* CrTaN2 [Pmm2, orthorhombic], at the lattice parameters of TaWN2: RPBE net magnetization 0.23 μB per atom
* Fe2CoNi [P4/mmm]: SCAN net magnetization 2.11 μB per atom